First-principles data

cubic SnFe3C (space group Pm-3m), In-on-Sn substitution, site fraction 1/8
functional: PBEsol
remark: doubtful: the cells may be in different spin or electronic states, so their differences needn't come from the stated change
density of states within about 0.4 eV of the Fermi energy: 1.093 states/eV per atom

tetragonal ZnNaK2F6 (space group I4/m), Rb-on-K substitution, site fraction 1/6
functional: HISS
density of states within about 0.4 eV of the Fermi energy: 0.330 states/eV per atom

Ti5Ge3 (space group Fmmm)
functional: LDA
density of states within about 0.4 eV of the Fermi energy: 1.068 states/eV per atom

tetragonal NpSbSe (space group P4/nmm), neutral native Sb interstitial, 24 atoms/cell
functional: r2SCAN
density of states within about 0.4 eV of the Fermi energy: 0.577 states/eV per atom
spin polarisation near the Fermi level: 61.57 %
net spin magnetic moment per cell: 30.34 Bohr magnetons
maximum local spin moment: 3.867 Bohr magnetons

rhombohedral Nb3TiC3 (space group R3m), neutral N in an interstitial position, 28 atoms/cell
functional: LDA
density of states within about 0.4 eV of the Fermi energy: 0.354 states/eV per atom

hexagonal SnPtPd (space group P-62m), Ag-on-Pt substitution, site fraction 1/9
functional: LDA
density of states within about 0.4 eV of the Fermi energy: 0.252 states/eV per atom

orthorhombic Ag2V3 (space group Fmmm)
functional: r2SCAN
density of states within about 0.4 eV of the Fermi energy: 0.781 states/eV per atom

monoclinic Sn2Cu2P3Sb (space group C2)
functional: PBEsol
density of states within about 0.4 eV of the Fermi energy: 0.403 states/eV per atom